PBE0-D3(BJ) gives the gas-phase reaction GeBr → Ge + Br a Ge-Br bond distance to the departing ligand in the reactant complex of 2.321 angstrom, a total Wiberg-Mayer bond index to the leaving ligand of 1.23, an inverse compliance constant of the breaking bond of 193 N/m, a net charge on the dissociating ligand in the undissociated reactant from Bader analysis of -0.50 e and a vertical electronic dissociation energy (unrelaxed fragments) of 357 kJ/mol.